{"compound": "3C-CSi", "space_group": "F4̄3m", "system": "(B(C)–N(C)) defect complex, 3C polytype, charge +1, spin 1/2, about Cs symmetry, nucleus: Si with 4 C at 1.88 to 1.90 Å, 4.76 Å from the atom with the most spin, mean of 2 alike", "method": "r2SCAN on HSE06 geometries", "remark": "the isotropic part lacks core polarization", "²⁹Si Fermi contact term [MHz]": -1.80, "anisotropic ²⁹Si hyperfine constant b (A∥ = a + 2b) [MHz]": -2.65}
{"compound": "c-Si", "system": "(As(Si)–Se(Si)) defect complex, charge 0, spin 1/2, about C3v symmetry, nucleus: Si with 3 Si at 2.33 to 2.34 Å and 1 Se at 2.41 Å, with the most spin, mean of 3 alike", "method": "DD-PBE0 on HSE06 geometries", "remark": "probably depends on the cell's size; the isotropic part lacks core polarization", "²⁹Si Fermi contact term [MHz]": -22.2, "anisotropic ²⁹Si hyperfine constant b (A∥ = a + 2b) [MHz]": -10.9}
{"compound": "N₂OSi₂", "space_group": "Cmc2₁", "system": "point defect Cr(Si), charge -2, spin 2, about C1 symmetry, nucleus: Si with 1 O at 1.65 Å and 3 N at 1.65 to 1.76 Å, 3.22 Å from the atom with the most spin", "method": "DD-PBE0 on HSE06 geometries", "remark": "the isotropic part lacks core polarization", "²⁹Si Fermi contact term [MHz]": -5.84, "anisotropic ²⁹Si hyperfine constant b (A∥ = a + 2b) [MHz]": -0.54}
{"compound": "α-quartz O₂Si", "space_group": "P3₂21", "system": "(C(Si)–Kᵢ) defect complex, charge 0, spin 1/2, about C1 symmetry, nucleus: Si with 4 O at 1.60 to 1.64 Å, 2.67 Å from the atom with the most spin", "method": "r2SCAN on HSE06 geometries", "remark": "the isotropic part lacks core polarization", "²⁹Si Fermi contact term [MHz]": -13.4, "anisotropic ²⁹Si hyperfine constant b (A∥ = a + 2b) [MHz]": -1.86}